Calculated properties

We ran r²SCAN on Be1 Rh4 Si2 (space group Pnma) and found that its energy of formation is -0.81 eV/atom. When tellurium disulfide (space group R-3m) is calculated with r²SCAN+rVV10, the energy of formation is 0.09 eV/atom. We ran r²SCAN+rVV10 on Dy4Mg2ZrGeO12 (space group P-1) and found that its energy of formation is -3.47 eV/atom. We ran r²SCAN+rVV10 on Ba1 Bi4 Cs2 O12 Rb1 (space group P4/mmm) and found that its energy of formation is -1.49 eV/atom. When As1 Bi1 Hf4 Sb2 Ta8 (space group Pmm2) is calculated with r²SCAN, the energy of formation is -0.30 eV/atom. We ran r²SCANh on lead metasilicate (space group Pm-3m) and found that its energy of formation is -1.96 eV/atom. Experiment gives PbSiO3 (alamosite, P2/c) a formation enthalpy of -273.5 kcal/mol, or -2.372 eV/atom. We ran r²SCAN on Ba4 Ca1 Nb2 O12 Ti1 (space group R-3m) and found that its energy of formation is -3.28 eV/atom. When C1b MnAuSn is calculated with r²SCAN, the energy of formation is -0.26 eV/atom. We ran r²SCAN+rVV10 on S1 Sc4 Se3 (space group R-3m) and found that its energy of formation is -1.91 eV/atom. We ran PBE0 on Ac1 Nb1 O6 Zr1 (space group P2/m) and found that its energy of formation is -3.36 eV/atom. When Ca2AlSbO6 (space group P21/c) is calculated with r²SCAN, the energy of formation is -2.80 eV/atom. We ran r²SCAN on AlSi3C3 (space group P63/mcm) and found that its energy of formation is 0.02 eV/atom.